{"formula": "zinc-blende GaN", "sg": "F-43m, No. 216", "xc": "PBEsol", "remark": "doubtful: it includes the strain energy of another functional's geometry", "total energy per atom referenced to the wurtzite (B4) structure [meV per atom]": 5.85}